Crystal & Space group & Case & Theory & Remark & Result \\
\hline
PtNiSi & F-43m & - & DFT-r2SCAN & - & electronic density of states near the Fermi level (within about 0.2 eV) 0.494 states/eV per atom; mean Fermi velocity ⟨v$_F$⟩ 5.786 10⁵ m/s \\
Zr2Ti2NbN5 & C2/m & -3% biaxial strain in the (001) plane & LDA (VWN) & - & electronic density of states near the Fermi level (within about 0.2 eV) 0.378 states/eV per atom \\
Ti2CN & P4/mmm & - & r²SCAN+SOC & - & electronic density of states near the Fermi level (within about 0.2 eV) 0.309 states/eV per atom; mean Fermi velocity ⟨v$_F$⟩ 6.226 10⁵ m/s \\
Pd3Ni3GeSi2 & P-6 & +1.5% biaxial strain in the (0001) plane, other dimensions held & DFT-PBE & - & electronic density of states near the Fermi level (within about 0.2 eV) 0.277 states/eV per atom; E(ε) − E(0) 6.109 meV atom⁻¹; average of the two in-plane principal stresses (tension taken as positive) 5.126 GPa \\
MoReS$_4$ & - & ultrathin sheet, uniaxial strain ε$_{xx}$ = -0.5%, x ∥ shortest lattice vector & DFT (LDA) & - & electronic density of states near the Fermi level (within about 0.2 eV) 0.480 states/eV per atom \\
LiIrAu & Imma & under uniaxial strain of -3.6% in the [100] direction & DFT-PBEsol & - & electronic density of states near the Fermi level (within about 0.2 eV) 0.362 states/eV per atom; uniaxial tensile stress (negative in compression) -10.70 GPa \\
SnSi$_4$C$_2$Ge$_3$ & Cm & under uniaxial strain of -1% in the [001] direction & DFT-PBE & - & electronic density of states near the Fermi level (within about 0.2 eV) 0.114 states/eV per atom; E(ε) − E(0) 1.167 meV atom⁻¹; uniaxial tensile stress (negative in compression) -2.092 GPa \\
CsCl-type AlRh & - & - & DFT-PBE & - & electronic density of states near the Fermi level (within about 0.2 eV) 0.279 states/eV per atom; Hill shear modulus 91.21 GPa; polycrystalline Young's modulus (Hill) 236.9 GPa; stiffness matrix element C11 289.5 GPa; stiffness matrix element C12 149.3 GPa; stiffness matrix element C44 108.8 GPa \\
PdTe2 & P-3m1 & - & r²SCAN+rVV10 & - & electronic density of states near the Fermi level (within about 0.2 eV) 0.470 states/eV per atom \\
TaSTe & P-6m2 & - & rev-vdW-DF2 & - & electronic density of states near the Fermi level (within about 0.2 eV) 1.160 states/eV per atom \\
HfO6RuSr2 & C2/m, No. 12 & - & DFT-PBEsol & - & electronic density of states near the Fermi level (within about 0.2 eV) 0.267 states/eV per atom; spin polarisation near the Fermi level -95.36 %; largest single-site spin moment (m$_{max}$) 1.059 Bohr magnetons \\
WZrSe$_4$ & P3m1 & - & rVV10 & - & electronic density of states near the Fermi level (within about 0.2 eV) 0.363 states/eV per atom \\
ZrN & P6$_3$/mmc & (0001) biaxial strain, ε = -1.5% & DFT-r2SCAN & - & electronic density of states near the Fermi level (within about 0.2 eV) 0.276 states/eV per atom; E(ε) − E(0) 10.83 meV atom⁻¹; average of the two in-plane principal stresses (tension taken as positive) -9.309 GPa \\
AuIn4 & I4/mmm & on the lattice of CuIn4 & DFT-r2SCAN & - & electronic density of states near the Fermi level (within about 0.2 eV) 0.355 states/eV per atom \\
Ta$_2$TiSi$_6$ & C222 & under uniaxial strain of -3% in the [010] direction & DFT-PBE & - & electronic density of states near the Fermi level (within about 0.2 eV) 0.227 states/eV per atom \\
NbWCN & P3m1 & - & DFT-PBEsol & - & electronic density of states near the Fermi level (within about 0.2 eV) 0.248 states/eV per atom; mean Fermi velocity ⟨v$_F$⟩ 3.924 10⁵ m/s \\
D022 TiAl$_3$ & - & - & DFT-r2SCAN & - & electronic density of states near the Fermi level (within about 0.2 eV) 0.399 states/eV per atom; mean Fermi velocity ⟨v$_F$⟩ 5.044 10⁵ m/s \\
TiRu3Al6 & Amm2 & at 5 GPa & DFT-r2SCAN & - & electronic density of states near the Fermi level (within about 0.2 eV) 0.334 states/eV per atom \\
Tl$_2$CrMnCl$_6$ & P4/mmm & under uniaxial strain of -2% in the [100] direction & DFT-PBE & - & electronic density of states near the Fermi level (within about 0.2 eV) 0.096 states/eV per atom; spin polarisation near the Fermi level 93.92 %; largest single-site spin moment (m$_{max}$) 4.336 Bohr magnetons; E(ε) − E(0) 2.013 meV atom⁻¹; uniaxial tensile stress (negative in compression) -1.141 GPa \\
VN & P6$_3$mc & - & DFT-PBEsol & - & electronic density of states near the Fermi level (within about 0.2 eV) 0.465 states/eV per atom; energy difference ΔE vs. the rock salt (B1) structure 227.7 meV atom⁻¹ \\
NbSi & Cmmm & - & DFT-PBEsol & - & electronic density of states near the Fermi level (within about 0.2 eV) 0.517 states/eV per atom; mean Fermi velocity ⟨v$_F$⟩ 7.136 10⁵ m/s \\
TaSe$_2$ & - & ultrathin sheet & DFT-PBE & - & electronic density of states near the Fermi level (within about 0.2 eV) 0.810 states/eV per atom \\
MnFe & P4/mmm & ε = +2.4% along [001], all other strain components zero & DFT-r2SCAN & doubtful & electronic density of states near the Fermi level (within about 0.2 eV) 1.455 states/eV per atom; mean Fermi velocity ⟨v$_F$⟩ 3.238 10⁵ m/s; E(ε) − E(0) 7.637 meV atom⁻¹; uniaxial tensile stress (negative in compression) 10.23 GPa \\
Ba$_2$HfSnSe$_6$ & P4/mmm & at 2.5 GPa & DFT-PBEsol & - & electronic density of states near the Fermi level (within about 0.2 eV) 0.330 states/eV per atom \\
VMoZn$_6$ & P4/mmm & (100) biaxial strain, ε = +0.8% & vdW-DF & - & electronic density of states near the Fermi level (within about 0.2 eV) 0.361 states/eV per atom; E(ε) − E(0) 1.169 meV atom⁻¹; average of the two in-plane principal stresses (tension taken as positive) 1.541 GPa \\
HfWC2 & Pmm2 & - & DFT-r2SCAN & - & electronic density of states near the Fermi level (within about 0.2 eV) 0.669 states/eV per atom; mean Fermi velocity ⟨v$_F$⟩ 3.168 10⁵ m/s \\
PbRuP$_2$ & R3m & - & revTPSS & - & electronic density of states near the Fermi level (within about 0.2 eV) 0.654 states/eV per atom; mean Fermi velocity ⟨v$_F$⟩ 4.630 10⁵ m/s \\
NiZn3 & Pm-3m & on the lattice of NiPt3 & DFT-PBEsol & - & electronic density of states near the Fermi level (within about 0.2 eV) 0.389 states/eV per atom; mean Fermi velocity ⟨v$_F$⟩ 8.763 10⁵ m/s; largest single-site spin moment (m$_{max}$) 0.000 Bohr magnetons \\
V$_2$Ni & Fm-3m & at 12 GPa & DFT (LDA) & - & electronic density of states near the Fermi level (within about 0.2 eV) 1.608 states/eV per atom; mean Fermi velocity ⟨v$_F$⟩ 2.756 10⁵ m/s \\
Hf$_2$SSe$_2$Te & - & ultrathin sheet & DFT-PBEsol & doubtful & electronic density of states near the Fermi level (within about 0.2 eV) 0.111 states/eV per atom \\
NbTi$_3$Si$_3$Ge & Pm & under uniaxial strain of +2% in the [100] direction & DFT-PBE & - & electronic density of states near the Fermi level (within about 0.2 eV) 0.599 states/eV per atom \\
LaNi$_3$Pb$_2$ & P6/mmm & at 1.5 GPa & DFT-PBEsol & - & electronic density of states near the Fermi level (within about 0.2 eV) 1.121 states/eV per atom \\